orthorhombic ordered TiCl1.5I1.5 [Amm2, No. 38], Sn_Ti, 1 in every 8 substituted; SOGGA (remark: doubtful: the moment doesn't fit the electron count, so bands are partly filled on this k-mesh); total magnetic moment per cell 2.501 Bohr magnetons; maximum atom-resolved spin moment 0.686 Bohr magnetons
BaSn2O3 [Pca21], N substituting for O (site 2 of 3), 1 in 12; r2SCAN; total magnetic moment per cell 1 Bohr magnetons; maximum atom-resolved spin moment 0.217 Bohr magnetons
scheelite-type SrMoO4 [I41/a], In substituting for Sr, 1 in 4; r2SCAN; total magnetic moment per cell 1 Bohr magnetons; maximum atom-resolved spin moment 0.412 Bohr magnetons
tetragonal rubidium cobalt selenide RbCo2Se2 [I4/mmm, No. 139], S_Se, 1 in every 10 substituted; HSE12 (remark: doubtful: the cells may be in different spin or electronic states, so their differences needn't come from the stated change); total magnetic moment per cell 25 Bohr magnetons; maximum atom-resolved spin moment 2.427 Bohr magnetons
α-strontium cyanamide, Se_N (site 1 of 2), 1 in every 16 substituted; r2SCAN+D3(BJ)-ATM; total magnetic moment per cell 1 Bohr magnetons; maximum atom-resolved spin moment 0.147 Bohr magnetons
thoreaulite (Ta2SnO6), Fe_Ta, 1 in every 8 substituted; r2SCAN; total magnetic moment per cell 3 Bohr magnetons
monoclinic Cd6Se5Te [Pm, No. 6], P_Se (site 3 of 5), 1 in every 10 substituted; TASK (remark: doubtful); total magnetic moment per cell 0.482 Bohr magnetons; maximum atom-resolved spin moment 0.094 Bohr magnetons
tetragonal strontium chromium fluoride SrCrF4 [I4/mcm, No. 140], Sr_i⁰, calculated in a cell of 24 atoms; r2SCAN; total magnetic moment per cell 18 Bohr magnetons
tetragonal Cs2HfBrI5 [I4mm, No. 107], I_Hf⁰, calculated in a cell of 36 atoms; r2SCAN; total magnetic moment per cell 1 Bohr magnetons; maximum atom-resolved spin moment 0.314 Bohr magnetons
orthorhombic ZnSnSiO5 [Amm2, No. 38], V_Sn⁰, calculated in a cell of 48 atoms; r2SCAN (remark: doubtful); total magnetic moment per cell 0.000 Bohr magnetons
orthorhombic FeB4O7 [Cmcm, No. 63], Mn_Fe, 1 in every 4 substituted; r2SCAN; total magnetic moment per cell 17 Bohr magnetons; maximum atom-resolved spin moment 4.348 Bohr magnetons
trigonal SrSiV2O8 [P-3, No. 147], Cu_i⁰, calculated in a cell of 36 atoms; r2SCAN; total magnetic moment per cell 1 Bohr magnetons